{"formula": "Ag₃ScCa₂", "sg": "P4/mmm", "case": "neutral calcium vacancy, 24 atoms/cell", "xc": "r2SCAN+D3(BJ)", "density of states within about 0.4 eV of the Fermi level [states/eV per atom]": 0.672}
{"formula": "Mo₃Nb₂Ta", "sg": "Cmm2", "case": "vanadium dopant on a tantalum site, substituted fraction x = 1/4", "xc": "r2SCAN+SOC", "density of states within about 0.4 eV of the Fermi level [states/eV per atom]": 0.724}
{"formula": "Pt₁₂TaY₃", "sg": "P4/mmm", "xc": "PBEsol", "density of states within about 0.4 eV of the Fermi level [states/eV per atom]": 0.455}
{"formula": "Pd2PtSn4", "sg": "C2/m", "xc": "SG4", "density of states within about 0.4 eV of the Fermi level [states/eV per atom]": 0.353}
{"formula": "SnSbAs₂", "sg": "R3m", "xc": "r2SCAN+SOC", "density of states within about 0.4 eV of the Fermi level [states/eV per atom]": 0.394}
{"formula": "W₄VCN₄", "sg": "P3m1", "xc": "optB88-vdW", "density of states within about 0.4 eV of the Fermi level [states/eV per atom]": 0.416}
{"formula": "NbTa₄Ti₂", "sg": "P1̄", "xc": "rev-vdW-DF2", "density of states within about 0.4 eV of the Fermi level [states/eV per atom]": 1.419}
{"formula": "Ti₂Ba₂O₅", "sg": "P4/mmm", "xc": "HSE03", "density of states within about 0.4 eV of the Fermi level [states/eV per atom]": 0.309}
{"formula": "AuPt₁₂Sb₃", "sg": "P4/mmm", "xc": "OFR2", "density of states within about 0.4 eV of the Fermi level [states/eV per atom]": 0.556}
{"formula": "CrV₂S₆", "sg": "P1̄", "case": "molybdenum dopant on a chromium site, substituted fraction x = 1/4", "xc": "SOGGA11", "density of states within about 0.4 eV of the Fermi level [states/eV per atom]": 0.516, "spin polarisation near the Fermi level [%]": -6.85, "net spin moment of the cell [μB]": 5.122, "largest spin moment on one atom [μB]": 2.058}
{"formula": "TiNb5Al2C4", "sg": "P-3m1", "case": "neutral Nb-on-Ti antisite, 48-atom cell", "xc": "r2SCAN", "density of states within about 0.4 eV of the Fermi level [states/eV per atom]": 0.277}
{"formula": "dihafnium sulfide (Hf₂S)", "sg": "P6₃/mmc", "case": "rhenium dopant on a hafnium site, substituted fraction x = 1/16", "xc": "HSE06", "density of states within about 0.4 eV of the Fermi level [states/eV per atom]": 0.221}
{"formula": "SnNiCoZr", "sg": "F4̄3m", "case": "palladium dopant on a cobalt site, substituted fraction x = 1/8", "xc": "r2SCAN", "remark": "doubtful: the cells may be in different spin or electronic states, so their differences needn't come from the stated change", "density of states within about 0.4 eV of the Fermi level [states/eV per atom]": 0.527}
{"formula": "AlInHf₆", "sg": "P4/mmm", "case": "neutral aluminum-on-hafnium antisite (next to 4 Al and 8 Hf), 32 atoms/cell", "xc": "HSE06", "density of states within about 0.4 eV of the Fermi level [states/eV per atom]": 0.667}
{"formula": "CuZr₂Ge₄", "sg": "Cmcm", "xc": "r2SCAN+D3(BJ)+SOC", "density of states within about 0.4 eV of the Fermi level [states/eV per atom]": 0.276}
{"formula": "YbBi2O4I", "sg": "P4/mmm", "xc": "WC", "density of states within about 0.4 eV of the Fermi level [states/eV per atom]": 2.007}
{"formula": "Sc2TiInO", "sg": "P4/mmm", "xc": "r2SCAN", "density of states within about 0.4 eV of the Fermi level [states/eV per atom]": 0.666, "spin polarisation near the Fermi level [%]": 9.23, "largest spin moment on one atom [μB]": 0.733}
{"formula": "Pd₃RhGe₄", "sg": "Pm", "case": "neutral rhodium-on-germanium antisite (site 1 of 4), 32 atoms/cell", "xc": "PBEsol", "density of states within about 0.4 eV of the Fermi level [states/eV per atom]": 0.427}
{"formula": "Co₂NbV₃", "sg": "P4/mmm", "xc": "r2SCAN", "density of states within about 0.4 eV of the Fermi level [states/eV per atom]": 0.949, "spin polarisation near the Fermi level [%]": 32.33, "largest spin moment on one atom [μB]": 1.551}
{"formula": "Al₂Cu₄TiSc", "sg": "Fddd", "case": "neutral copper vacancy, 32 atoms/cell", "xc": "MS-PBEl", "density of states within about 0.4 eV of the Fermi level [states/eV per atom]": 0.334}
{"formula": "Hf₄C₂SbTe", "sg": "P6̄m2", "case": "silicon dopant on an antimony site, substituted fraction x = 1/4", "xc": "PBEsol", "density of states within about 0.4 eV of the Fermi level [states/eV per atom]": 0.334}
{"formula": "In₃TiZr₃Se₈", "sg": "R3̄m", "case": "neutral selenium-on-zirconium antisite, 30 atoms/cell", "xc": "HISS", "density of states within about 0.4 eV of the Fermi level [states/eV per atom]": 0.258}
{"formula": "Ga5NAs4", "sg": "Imm2", "case": "neutral As vacancy (site 2 of 2), 30-atom cell", "xc": "OFR2", "density of states within about 0.4 eV of the Fermi level [states/eV per atom]": 0.114}
{"formula": "Zr₄C₂SO", "sg": "C2/m", "xc": "LDA", "density of states within about 0.4 eV of the Fermi level [states/eV per atom]": 0.308}